Calculated properties

cubic Ni-Zn-Sn compound Ni6ZnSn (No. 225) was studied in r²SCAN, where its E_form equals -0.10 eV atom⁻¹.
Within r²SCAN, tetragonal RbLaOs2O7 (rubidium lanthanum osmium oxide) (No. 123) is found to have an E_form of -1.83 eV atom⁻¹.
Within r²SCAN, orthorhombic Ti3Nb6Se (titanium niobium selenide) (No. 63) is found to have an E_form of -0.24 eV atom⁻¹.
Within r2SCAN+rVV10, triclinic PdTeBrCl (No. 2) is found to have an E_form of -0.54 eV atom⁻¹.
hexagonal Y-Mg-Pd compound YMgPd (No. 189) was studied in GGA-PBE, where its E_form equals -0.69 eV atom⁻¹.
Within r2SCAN+rVV10, monoclinic KCuCl2 (potassium copper chloride) (No. 12) is found to have an E_form of -1.38 eV atom⁻¹.
Rb2CuAuBr6 (I4/mmm) was studied in r2SCAN+rVV10, where its E_form equals -1.02 eV atom⁻¹.
Within r²SCAN, α-magnesium sulfate is found to have an E_form of -2.12 eV atom⁻¹. Measurements on it find a formation enthalpy of -1284.9 kJ/mol (298 K).
Within r²SCAN, Mg3Ni6SiB2 (R-3m) is found to have an E_form of -0.42 eV atom⁻¹.
Cs2MnSe4 (I-42d) was studied in r²SCAN, where its E_form equals -0.96 eV atom⁻¹.
Within r2SCAN+D4, orthorhombic MoO2(OH)2 (No. 42) is found to have an E_form of -1.60 eV atom⁻¹. Measurements on MoO2(OH)2 (phase not stated) find a formation enthalpy of -1075 kJ/mol (298 K).
cubic Sc-Ru-Pt-Al compound ScRuPtAl (No. 216) was studied in r²SCAN, where its E_form equals -1.03 eV atom⁻¹.
tetragonal LuTiSi (lutetium titanium silicide) (No. 129) was studied in r²SCAN, where its E_form equals -0.73 eV atom⁻¹.
monoclinic K2Tl3Mo2I11 (potassium thallium molybdenum iodide) (No. 12) was studied in r2SCAN+U, where its E_form equals -0.79 eV atom⁻¹.
orthorhombic cyanogen chloride (CNCl) (No. 59) was studied in revPBE+D3, where its E_form equals 0.32 eV atom⁻¹.
trigonal SrFe2O4 (strontium iron oxide) (No. 162) was studied in r²SCAN, where its E_form equals -2.14 eV atom⁻¹.
La2MnCo6 (I41/amd) was studied in GGA-PBE, where its E_form equals 0.05 eV atom⁻¹.
Within r2SCAN+rVV10, monoclinic CdSbS2Br (No. 12) is found to have an E_form of -0.65 eV atom⁻¹.
Within r²SCAN, Sr3PtN2 (Pnma) is found to have an E_form of -0.67 eV atom⁻¹.
Within r²SCAN, hexagonal Zr-Nb compound Zr5Nb (No. 189) is found to have an E_form of 0.11 eV atom⁻¹.
tetragonal iron(III) niobate (FeNbO4) (No. 113) was studied in r2SCAN+U, where its E_form equals -2.45 eV atom⁻¹.
monoclinic K2Ba2Cu3F12 (potassium barium copper fluoride) (No. 12) was studied in GGA-PBE, where its E_form equals -2.54 eV atom⁻¹.
rhombohedral Ca4FeO5 (calcium iron oxide) (No. 166) was studied in r²SCAN, where its E_form equals -2.80 eV atom⁻¹.
Within r2SCAN+U, monoclinic NiTeO4 (No. 14) is found to have an E_form of -1.22 eV atom⁻¹.